crystal, space group, system, observed, method, remark, theoretical VBM–CBM gap [eV]
LaLuO3, P3m1, -, "LaLuO3 (perovskite, Pnma): optical gap 5.6 eV", DFT-HSE06, -, 5.66
NaH3O2, "Pbca, No. 61", "two-dimensional crystal, 1 ML", -, rVV10, -, 4.13
In2GaAsSb2, "I-4m2, No. 119", -, -, DFT-r2SCAN, -, 0.00
Sc5Ru4Rh, P4/mmm, "(101) surface, 9.3 Å film", -, DFT-HSE06, -, 0.00
Ba3SrNb2O9, "P-3m1, No. 164", -, -, DD-RSH-CAM, -, 5.56
La2PdCuO6, -, "(11-20)-oriented film, slab thickness of about 8 Å", -, DFT-HSE06, doubtful, 0.65
Cs2CaSe2, "Ibam, No. 72", -, -, DFT-HSE06, -, 3.05
MgIn2, P-62m, "(10-10) surface, 14.5 Å film", -, SG4, -, 0.00
Y3CuGa2Al3(10-10) surface, "P-62m, No. 189", 6.0 Å thick film, -, DFT-HSE06, -, 0.00
TiNbVIr, "F-43m, No. 216", -, -, DFT-HSE06, -, 0.00
NbSn2Te3SSe2, Cm, -, -, HSE06+D3(BJ), -, 0.00
L10 VRh(110) surface, -, 21.0 Å thick film, -, DFT-HSE06, -, 0.00
Cu8Sn(001) surface, "I4/mmm, No. 139", 7.4 Å thick film, -, DFT-HSE06, -, 0.00
Y5Bi4Se(100) surface, "I4/m, No. 87", 4.8 Å thick film, -, DFT-HSE06, -, 0.00
Mg5Bi, -, "(10-10)-oriented film, ~8 Å thick ({11-20} of the parent hexagonal lattice)", -, DFT-PBEsol, -, 0.00
Mn2IrRh2PtGa2, P-4m2, -, -, DFT-HSE06, -, 0.00